Computed values

DFT-r2SCAN run on Ba6Ta5O18 (barium tantalum oxide) [R-3m] finished: shear modulus of elasticity = 69 GPa, Young's modulus E = 178 GPa